Calculated properties

Na6PdSc2O7 (P-1) by the Bethe-Salpeter equation (on r2SCAN's bands) -> BSE-calculated electron–hole binding energy of the lowest-lying spin-singlet exciton 2.218 eV, singlet–triplet energy gap ΔEST 438.6 meV, offset above S1 of the lowest singlet exciton that is not optically dark 1522 meV, splitting between the lowest singlet and the lowest bright exciton 1699 meV
Sr2RhCd(110) slab (Fm-3m) by DFT (r2SCAN) -> work function 2.4 eV
SbClF6 (C2/m) by r2SCAN+rVV10 -> net spin moment 0.0 Bohr magnetons per atom
TaV3B6 (Amm2), (111) surface by DFT (r2SCAN) -> surface formation energy 2.9 J/m^2
CdSiP2 (I-42d), (103) surface by DFT (r2SCAN) -> surface formation energy 0.9 J/m^2
Tm2HfN3(130) slab (Immm) by DFT (r2SCAN) -> work function 1.6 eV
κ-Ga2O3 by DFT (PBEsol) -> bulk modulus B 189 GPa; vs expt.: Ga2O3 (β, C2/m): bulk modulus 185 GPa (Voigt average from measured single-crystal stiffnesses)
Ba7Cd2Zn4Hf4O21 (C2/m) by DFT (r2SCAN) -> calculated band gap Eg 1.6 eV
KGa3SnP4(11-20) slab (P3m1) by r2SCAN+rVV10 -> surface formation energy 1.0 J/m^2
Ga3AsSe3 (R3m) by r2SCAN+rVV10 -> crystallographic density Dx 5.23 g/cc, energy relative to the most stable decomposition products 24 meV atom⁻¹, cohesive energy of the solid 3.49 eV atom⁻¹
CaHf2O5 (P212121), spin polarisation off by hybrid DFT (HSE06) -> E_f -3.4 eV atom⁻¹
Ra2PbTiO6(210) slab (Fm-3m) by DFT (r2SCAN) (remark: perhaps lowered by a distortion) -> surface formation energy 0.9 J/m^2
Nb12GaGe3 (Fm-3), (111) surface by DFT (r2SCAN) -> surface formation energy 2.0 J/m^2
Ti4VB4C3 (P-3m1) by DFT (r2SCAN) -> calculated band gap Eg 0.0 eV
TlScO3 (R3c) by DFT (r2SCAN) -> ε∞ (r2SCAN) 5.57
Si2ON2 (Cmc21) by DFT (r2SCAN) -> crystallographic density Dx 2.81 g/cc, energy relative to the most stable decomposition products -27 meV atom⁻¹, cohesive energy of the solid 6.17 eV atom⁻¹; vs expt.: density 2.81 g/cm³ (orthorhombic, theoretical (full) density)
Mg3P8Te3 (P21/m) by r2SCAN+rVV10 with independent particles and HSE06's gap -> variation of the optical absorption onset with polarisation 1.04 eV, IPA optical dielectric constant 7.19, photovoltaic efficiency limit for an absorber thickness of 500 nm 31.5 %, α(589 nm) 4.47 per μm
CaO2 (Pa-3) by r2SCAN+rVV10 -> bulk modulus B 104 GPa
Ra6Zr2Ti3SnO18 (P-3m1), start: r²SCAN, carriers: holes by G0W0 from r2SCAN, with spin-orbit coupling where it matters, averaged at 300 K, over all directions -> ⟨mh*⟩ (G₀W₀) 1.05 mₑ
RuO2 (Pbcn) by r2SCAN+rVV10 -> net spin moment 0.0 Bohr magnetons per atom
ScGa2O4 (C2/m) by hybrid DFT (HSE06) -> calculated smallest valence-to-conduction band separation at the same k-point 4.46 eV, crystallographic density Dx 4.14 g/cc
Nb8SiO22 (C2) by r2SCANh -> net spin moment 0.0 Bohr magnetons per atom
Zr3Al (Pm-3n) by DFT (PBEsol) -> bulk modulus B 106 GPa
VRu (Pmma) by DFT (r2SCAN) -> degree of current spin polarization (negative when minority-spin dominated) 0.00 %, lowest plasma frequency ωp along any direction 1.85 eV, max. eigenvalue of the ωp tensor 3.39 eV, electron mean free path–resistivity product λρ_0 22.3 10⁻¹⁶ Ω m², minimum ρλ over the transport axes 14.9 10⁻¹⁶ Ω m², product of bulk resistivity and mean free path along the least favourable axis 43.3 10⁻¹⁶ Ω m²
Tl2ZnSnTe4 (I-42m), temperature: 300 by r2SCAN+rVV10 -> lattice thermal conductivity along [001] at room temperature obtained by solving the BTE with r2SCAN force constants 0.75 W m-1 K-1
Sc2Mg12N3 (P3m1) by DFT (r2SCAN) -> crystallographic density Dx 2.21 g/cc, energy relative to the most stable decomposition products 96 meV atom⁻¹, cohesive energy of the solid 3.08 eV atom⁻¹, total DOS at the Fermi energy 0.33 per eV per atom
KY2CCl2 (P63/mmc) by DFT (r2SCAN) -> E_f -1.6 eV atom⁻¹
NaZnSnSb (P212121), temperature: 600, bands: hse06, carriers: holes, doping: 19 by strained cells' levels (r2SCAN, without spin-orbit coupling) -> valence-band deformation potential 2.0 eV
Rb2BiTaO6 (Fm-3m) by G0W0 from r2SCAN, with spin-orbit coupling where it matters, at 300 K -> conduction-band density of states mass from G₀W₀ 0.56 mₑ
CdZnTe2 (R3m) by hybrid DFT (HSE06) -> calculated band gap Eg 1.6 eV
PtGaIrSiS2 (P21), wavelength: 248 by HSE06 with independent particles, at long wavelengths -> independent-particle refractive index n(λ → ∞) from the HSE06 band structure 3.48, HSE06 independent-particle birefringence in the long-wavelength limit 0.186
ZnAl (P63/mmc) by DFT (r2SCAN) -> mean atomic volume 15 Å³/atom